DFT results

α-cristobalite SiO₂(101) terminated by 4.9 non-geminal single silanol groups per nm², reaction O-H* + Ni(iPr-amd)2 → O-Ni(iPr-amd)* + HiPr-amd (first ligand exchange; iPr-amd = N,N'-diisopropylacetamidinato), 1.63 nm² surface cell | RPBE//r²SCAN+rVV10 (remark: not checked against measurements; the path was followed in a higher electronic state) | energy of reaction from isolated reactants to adsorbed products, before any product desorbs: 0.73 eV | desorption energy of the gaseous product: -0.71 eV
α-AlF3(01-12) at its fivefold site, ligand transfer F* + SOCl2 → Cl* + SOFCl, which hands Cl to a top Al atom (originally bonded to 5 F), 1.92 nm² cell | rev-vdW-DF2//r²SCAN+rVV10 (remark: not checked against measurements; the ligand ends on another atom) | ΔE (separated reactants → separated products): 0.36 eV | product desorption energy: 0.29 eV
the reaction AlH3I* + ZrI3* → ZrHI3* + AlH2I* on Al-terminated D023-ZrAl3(110) | RPBE//rev-vdW-DF2 (remark: this method puts whole depositions too far uphill) | energy of reaction with all species adsorbed separately: -0.64 eV
transfer of one hydrogen atom from AlH(CH₃)₂* to the surface, leaving Al(CH₃)₂*, on Al/Ni-terminated NiAl(110) with Ni preadsorbed at an areal density of 22.4 nm⁻², surface cell area 0.94 nm² | rev-vdW-DF2 (remark: this method puts whole depositions too far uphill; the surface itself rearranges; the program warned about an electronic state; the layer rearranges into a higher form than its reference, and a lower one may exist; an adsorbed state may be short-lived; it may split as it lands) | energy of reaction with all species adsorbed separately: -0.26 eV
fragmentation of surface-bound CH₃C(CH₃)NCCH₂ into CH₃CCH₃ and CH₂CN adsorbates on NiSi(010) (Ni and Si in the terminating layer, unit cell edges b < a < c) | RPBE//rev-vdW-DF2 (remark: not checked against measurements) | energy of reaction with all species adsorbed separately: -0.14 eV
step in which adsorbed CH₂C and adsorbed O react to give adsorbed CHC and adsorbed OH on Rh(100) | r²SCAN+rVV10//rev-vdW-DF2 (remark: not checked against measurements) | energy of reaction with all species adsorbed separately: -0.22 eV
O₂* dissociation to 2 O* on Ru(101̄5) + 1.2 dmpd/nm², 1.69 nm² cell, dmpd: 2,4-dimethylpentadienyl | optB88-vdW//rev-vdW-DF2 (remark: not checked against measurements; an adsorbed state may be short-lived; it may split as it lands) | energy of reaction with all species adsorbed separately: -3.48 eV
reaction Al(N(CH3)2)(iPr-amd)* → Al(N(CH3)2)* + iPr-amd* on Al-terminated Ni2Al3(10-11), iPr-amd: N,N'-diisopropylacetamidinate | RPBE//rev-vdW-DF2 (remark: this method puts whole depositions too far uphill) | energy of reaction with all species adsorbed separately: -0.59 eV
hydroxylated m-HfO₂(1̄11) with 2.3 terminal and 2.3 bridging OH per nm², reaction O-BCl2* + H2O → O-BCl(OH)* + HCl (co-reactant's ligand exchange; following O-H* + BCl3 → O-BCl2* + HCl; the grafted B is bonded to two O of the surface), 1.31 nm² supercell | rev-vdW-DF2//r²SCAN+rVV10 (remark: not checked against measurements; other bonds change too; the reference surface relaxed to a lower form) | reaction energy with reactants and products at infinite separation: 0.30 eV | E(adsorbed products before desorption) − E(separated reactants): -0.19 eV | desorption energy of the gas-phase product: 0.49 eV
bare cubic TaN(100), distorted, reaction HfCl3* → HfCl2* + Cl* (further dissociation; following HfCl4 → HfCl3* + Cl*; the grafted Hf is bonded to one N of the surface), 1.54 nm² surface cell | r²SCAN+rVV10 (remark: not checked against measurements; its electronic state is in doubt; the ideal slab's distortion is peculiar to this cell) | reaction energy (negative = exothermic): 0.58 eV | reaction energy into the product at the optimal site identified: 0.23 eV
elementary step CHCCHCHCO* + * → CHCHCCH* + CO* on Ir(100) | rev-vdW-DF2 (remark: not checked against measurements) | energy of reaction with all species adsorbed separately: -0.88 eV
reaction Hf(MeCp)N* + H* → HfN* + MeCpH* on Hf/N-terminated HfN(100), MeCpH: 1-methylcyclopentadiene | optB88-vdW//rev-vdW-DF2 (remark: this method puts whole depositions too far uphill) | energy of reaction with all species adsorbed separately: 1.18 eV
4H-SiC(0001) slab whose top-layer Si atoms are each capped with a single H, etch step (*C)2SiH2 + H(g) → (*C)SiH2• + *CH (H• breaking the Si-C back bond, from the C side; once the site has reacted with 1 H2), 0.98 nm² surface cell | HSE06-D3(BJ)//r²SCAN+rVV10 (remark: not checked against measurements; on the hexagonally stacked one of this polytype's two terraces; other bonds change too) | product energy relative to the separated reactants: -0.34 eV
elementary step CH₃C(C)C(C)CH₃* → CH₃C(C)C(C)CH₂* + H* at the Al/Ru-terminated (110) surface of RuAl | r²SCAN+rVV10//rev-vdW-DF2 (remark: not checked against measurements; the slab's lower magnetic state isn't used) | energy of reaction with all species adsorbed separately: 0.01 eV
bare wurtzite ZnO(10-10), reaction TiCl3* → TiCl2* + Cl* (further dissociation; following TiCl4 → TiCl3* + Cl*; the grafted Ti is bonded to two O of the surface), 1.34 nm² cell | ωB97M-V//r²SCAN+rVV10 (remark: not checked against measurements) | reaction energy (negative = exothermic): -0.71 eV | reaction energy into the product at the optimal site identified: -1.16 eV
CH₂OH(ads) → CH₂(ads) + OH(ads) on Mo/Si-terminated t-MoSi₂(110) | RPBE//rev-vdW-DF2 (remark: not checked against measurements) | energy of reaction with all species adsorbed separately: -1.11 eV
otherwise clean InN(10-10), reaction AlCl3(g) + NH2* → NH(AlCl2)* + HCl(g) (exchange with a surface group; the two bonds swap partners) at a surface In atom, a neighbouring N bears H, 1.61 nm² cell | HSE06-D3(BJ)//r²SCAN+rVV10 (remark: not checked against measurements; other bonds change too; the surface rearranged as it relaxed) | energy of the separated products relative to the separated reactants: -1.86 eV | energy of reaction from isolated reactants to adsorbed products, before any product desorbs: -2.79 eV | desorption energy of the gaseous product: 0.92 eV
non-crystalline ZrSiO₄, reaction Zr-O + NH3 → Zr-NH2 + H-O of one molecule with one Zr-O bond, for a single typical 2.24 Å bond, target Zr 6-fold coordinated by O, leaving O attached to 1 Si and 2 Zr at 106° and 129° to the bond | r²SCAN on r²SCAN+rVV10 geometries (remark: the same calculation in r2SCAN+rVV10 missed its lab check on reaction energies; a learned potential made the glass; other bonds change too; the search is unsure in glasses with a metal; the attacked bond doesn't fully break) | ΔE_rxn (vs. free molecule + empty glass, negative = favourable): 1.46 eV
non-crystalline In₂O₃, reaction In-O + HCl → In-Cl + H-O of one molecule with one In-O bond, one site picked for a low TS, d(In–O) = 2.33 Å, CN(attacked In) = 6 O, CN(leaving O) = 4 In, ∠In–O–In = 105°, 120°, 134° to the bond | r²SCAN+rVV10 (remark: this method missed its lab check on reaction energies; a learned potential made the glass; other bonds change too; the search is unsure in glasses with a metal; the molecule falls apart with no barrier; includes a lasting rearrangement of the glass) | ΔE_rxn (vs. free molecule + empty glass, negative = favourable): -0.13 eV
the reaction Al(Me-amd)I2* → Al(Me-amd)I* + I* on Al/Cu-terminated θ-CuAl2(101), Me-amd: N,N'-dimethylacetamidinate | rev-vdW-DF2 (remark: this method puts whole depositions too far uphill) | energy of reaction with all species adsorbed separately: -0.12 eV
(001)-(2×1) surface of Si with a Ge surface layer one atom thick, clean away from the reaction site, reaction PHC(CH3)3* → PH* + H* + CH2C(CH3)2(g) (β-hydride elimination; the group's β H atom goes to a surface Ge atom that is two bonds from its site) at the two atoms of one dimer (Ge-PHC(CH3)3 and Ge-H), 2.36 nm² surface cell | rev-vdW-DF2//r²SCAN+rVV10 (remark: not checked against measurements) | energy change of reaction, final state = separated products: 1.45 eV | reaction energy to the adsorbed products, before desorption: 1.04 eV | desorption energy of the gaseous product: 0.41 eV
surface reaction CCCHC(C)O* → CHCC* + CCO* on η2 CuAl(001) (Al/Cu termination, b < c < a setting) | RPBE//rev-vdW-DF2 (remark: not checked against measurements; the surface itself rearranges) | energy of reaction with all species adsorbed separately: 0.56 eV
hydroxylated β-Ga2O3(010), with 5.8 terminal OH and 5.8 bridging OH per nm², reaction O-H* + SiH2Cl2 → O-SiH2Cl* + HCl (first ligand exchange), 1.37 nm² cell | r²SCAN+rVV10 (remark: not checked against measurements; other bonds change too) | reaction energy with reactants and products at infinite separation: -0.21 eV | E(adsorbed products before desorption) − E(separated reactants): -0.59 eV | desorption energy of the gas-phase product: 0.38 eV
reaction chd* → cyclo[CH2CHCHCHCHCH]* + H* on Si/Ti-terminated Ti5Si3(0001), chd: 1,3-cyclohexadiene | RPBE//rev-vdW-DF2 (remark: not checked against measurements; the program warned about an electronic state) | energy of reaction with all species adsorbed separately: -0.81 eV
β-Si3N4(10-10) with 4.5 NH2 and 4.5 NH per nm², etch step (*N)3Si(NH2) + HCl(g) → (*N)2SiCl(NH2) + *NH (HCl breaking the Si-N back bond), 1.32 nm² cell | r²SCAN+rVV10 (remark: not checked against measurements) | product energy relative to the separated reactants: 0.46 eV | reaction energy at the most favourable site found (product relative to separated reactants): 0.34 eV
bare hexagonal La2O3(0001), etch step SF4(g) → F (on 3 La) + SF3 (on 2 La and 1 O), with the surface's La-O formed (SF4 breaking its S-F bond), 1.20 nm² cell | rev-vdW-DF2//r²SCAN+rVV10 (remark: not checked against measurements) | product energy relative to the separated reactants: -1.64 eV
splitting of SiICH₂CHCH₂* into CH₂CHCH₂* + SiI* on the mixed cobalt/silicon-terminated CoSi₂(110) surface | r²SCAN+rVV10//rev-vdW-DF2 (remark: not checked against measurements; the surface itself rearranges) | energy of reaction with all species adsorbed separately: -0.24 eV
fluorinated anatase TiO2(101), with 10.3 F per nm², ligand transfer F* + AlCl(CH3)2 → CH3* + AlFCl(CH3), which hands CH3 to a top Ti atom (originally bonded to 4 O and 2 F), 1.16 nm² cell | rev-vdW-DF2//r²SCAN+rVV10 (remark: not checked against measurements) | ΔE (separated reactants → separated products): 0.02 eV | energy of reaction from the isolated reactants to the adsorbed products, without desorption: -0.49 eV | product desorption energy: 0.52 eV
otherwise bare Si(001)-(2×1) with one P atom immediately beneath the site, reaction SiH2Cl* → SiH2* + Cl* (decomposition of an adsorbed fragment; the group's Cl moves to a surface Si atom that is three or more bonds from its site, and its Si atom bonds to a surface Si atom that is two bonds from its site) at the two atoms of one dimer (Si-SiH2Cl and Si-Cl), 2.36 nm² surface cell | HSE06-D3(BJ)//r²SCAN+rVV10 (remark: not checked against measurements; the reference surface relaxed to a lower form) | reaction energy (negative = exothermic): -0.89 eV
the reaction Al(acac)(CH3)2* → Al(acac)(CH3)* + CH3* on Pt(111), acac: acetylacetonate | rev-vdW-DF2 (remark: this method puts whole depositions too far uphill; a bond is so stretched that an adsorbate may be little more than its pieces) | energy of reaction with all species adsorbed separately: -1.14 eV
the reaction Mo((CH3)3CN)2* → Mo((CH3)3CN)* + (CH3)3CN* on Si-terminated Mo5Si3(110) | RPBE//rev-vdW-DF2 (remark: this method puts whole depositions too far uphill) | energy of reaction with all species adsorbed separately: -0.27 eV
hydroxylated rutile SnO₂ (110) surface with terminal and bridging OH densities of 4.7 and 4.7 nm⁻² respectively, reaction O-Sn(NMe2)3* + O3 → O-Sn(NMe2)2(NMeCH2-OOOH)* (oxidant's insertion; following O-H* + Sn(NMe2)4 → O-Sn(NMe2)3* + HNMe2; the grafted Sn is bonded to one O and one OH of the surface), 1.29 nm² surface cell | rev-vdW-DF2//r²SCAN+rVV10 (remark: not checked against measurements; sensitive to the slab's thickness; the starting surface has a lower form) | reaction energy from separated reactants to product: -2.42 eV